HSE06 predicts that a Sn dopant on a Si site (SnSi) in zinc-blende GeSi (space group F-43m) (ordered cell, neutral defect) has a separation between the tin atom and each of its 4 nearest germanium atoms of 2.57 Å and a Sn–Ge bond-stretching force constant (4 nearest Ge neighbours) of 8.1 eV/Å².

r2SCAN gives Sn at a substitutional site (SnGe) in diamond-cubic germanium (space group Fd-3m) (electrically neutral) a separation between the tin atom and each of its 4 nearest germanium atoms of 2.59 Å and a Sn–Ge bond-stretching force constant (4 nearest Ge neighbours) of 7.3 eV/Å².